Simulation summary

Formula & Symmetry & experiment & Theory & Result \\
\hline
BiAsN & Cm & - & r2SCAN and r2SCAN+rVV10 & index of refraction (polarization at polar angle 1° from z, azimuth 0° from x) 2.061; refractive index for polarisation parallel to the b-axis 3.596; refractive index for light polarized along the a axis 3.604 \\
WO3 & Im-3 & WO3 (P21/c): cohesive energy 2439.8 kJ/mol (enthalpy of atomisation at 298.15 K), density 7.16 g/cm³; WO3 (yellow, P21/c): formation enthalpy -200.8 kcal/mol (298 K) & r²SCAN & energy above the convex hull 41 meV atom⁻¹; cohesive energy of the solid 6.40 eV atom⁻¹; mass density 7.37 g cm⁻³; E_form (SOC) -2.258 eV atom⁻¹ \\